Simulation summary

YB2 (#191) (fixed ScB2 cell) was studied in LAK, where its average DOS within approximately ±0.2 eV of the Fermi level equals 0.276 states/eV per atom and its mean carrier speed at the Fermi energy equals 6.130 10⁵ m/s.
Within WC, ScLuSi2O7 (#5) (+1.8% shear, axes [010] and [001]) is found to have a CBM effective mass of 2.00 mₑ.
Cu was studied in DFT (r2SCAN), where its average DOS within approximately ±0.2 eV of the Fermi level equals 0.284 states/eV per atom, its mean carrier speed at the Fermi energy equals 11.51 10⁵ m/s, its GH equals 57.16 GPa, its VRH Young's modulus equals 153.4 GPa, its elastic stiffness coefficient c11 equals 198.9 GPa and its elastic stiffness coefficient c12 equals 142.7 GPa. In experiments on it, the shear modulus is 44.1 GPa (291 K), the Young's modulus is 125 GPa (fcc, 298 K), the C11 is 168 GPa (fcc, single crystal, 298 K) and the C12 is 122.1 GPa (fcc).
Zr3HfSe8 (#164) was studied in GFN1-xTB (tight binding) (remark: doubtful: it relaxed to a cell whose proportions differ from the given one's by over 8%), where its lowest optical phonon frequency at Γ (imaginary shown as negative) equals 39.14 cm-1.